Simulation summary

Compound & Symmetry & System & Functional & Result \\
\hline
Ta$_{3}$Rh$_{5}$ & Amm2, orthorhombic & on the lattice of Mo3Rh5 & r2SCAN meta-GGA & mean distance to the closest neighbouring atom 2.651 angstrom; mean bond length between the Ta site and its 12 nearest neighbours 2.730 angstrom \\
ordered Mg$_{0.25}$Zn$_{0.75}$Se & P3m1, trigonal & on the lattice of MgZn3S4 & r2SCAN meta-GGA & mean distance to the closest neighbouring atom 2.350 angstrom; mean bond length between the Se site and its 4 nearest neighbours 2.364 angstrom \\
RhPt5 & C2/m & +3.6% uniaxial strain along [100], other dimensions held & r2SCAN meta-GGA & mean distance to the closest neighbouring atom 2.755 angstrom; minimum first-shell coordination distance d$_{min}$ of Pt 2.747 angstrom; maximum distance from Pt to its first-shell neighbors 2.871 angstrom \\
LiNbO3-type ZnSnO3 & R3c & +3% biaxial strain in the (11-20) plane, other dimensions held & r2SCAN meta-GGA & mean distance to the closest neighbouring atom 2.028 angstrom; minimum first-shell coordination distance d$_{min}$ of Sn 2.066 angstrom; maximum distance from Sn to its first-shell neighbors 2.148 angstrom \\